[r²SCAN+U] Ni2TiO5 in P1, #1: formation energy per atom = -1.77 eV/atom
[r²SCAN+U] Li2CuFeRh4O9 in Cm, #8: formation energy per atom = -1.24 eV/atom
[r2SCAN] NaLi5Ba3Fe3Al3As8P in Pmmn, #59: formation energy per atom = -0.82 eV/atom
[r2SCAN] Sr3Au2O4 in Pnnm, #58: formation energy per atom = -2.03 eV/atom
[r2SCAN] Zr3MoN5 in C2/m, #12: formation energy per atom = -1.47 eV/atom
[r2SCAN] CaFe2O4 in P1, #1: formation energy per atom = -2.08 eV/atom [observed: CaFe2O4 (Pnma): formation enthalpy = -363.37 kcal/mol (298 K)]
[r²SCANh] CsNaLaTaO5 in P4/nmm, #129: formation energy per atom = -2.99 eV/atom
[r²SCAN+U] FeAlBO4 in Pnma, #62: formation energy per atom = -2.62 eV/atom